AlAu4Ba2GaGe2 (C222, no. 21) by r²SCAN+rVV10 => formation energy -0.56 eV/atom
S8Ti3Zr (R-3m, no. 166), at 1.5 GPa by r²SCAN => volume 20.2 Å³/atom
Cd4SeSn2Te5 (P3m1, no. 156) by PET-MAD-S 1.6 (machine-learned potential) => formation energy -0.40 eV/atom
Ni2O8V2Zn (Cmce, no. 64) by HSE => net magnetic moment 0.31 μB/atom
I4In2Sr (C2/m, no. 12), -1.6% biaxial strain in the (010) plane by r²SCAN+rVV10 => longest distance from I to its first shell of neighbours 3.626 Å, strain normal to the (010) plane 1.406 %
LaNaNbO6Sc (R3, no. 146) by r²SCAN (remark: doubtful: the cell and its end members may not have kept one structure) => energy of mixing from NaLa2NbO6 and NaSc2NbO6 in the R3 structure -6.619 meV/atom
As2LaRu (R-3m, no. 166) by r²SCAN (remark: without LO-TO splitting) => highest zone-center phonon frequency 215 cm-1
F8SiSr2 (C2/m, no. 12), +3% uniaxial strain along [001], other dimensions held by r²SCAN+D4 => energy relative to the unstrained cell 5.363 meV/atom, uniaxial stress, positive in tension 3.901 GPa
fluorite-type In2Pt by r²SCAN => formation energy -0.61 eV/atom
Ag5O3Zr (P31m, no. 157) by PET-OMat-S (machine-learned potential) (remark: without LO-TO splitting) => highest zone-center phonon frequency 648 cm-1
CsLiS2Zn (I-4m2, no. 119) by HSE => computed band gap 3.71 eV
Rh2Ru4TaTi (P4/mmm, no. 123) by r²SCAN => density 12.24 g/cm³, mean distance to the nearest neighbour 2.682 Å, lattice constant a 5.402 Å, lattice constant c 3.900 Å, mean distance from the Ti site to its 12 nearest neighbours 2.708 Å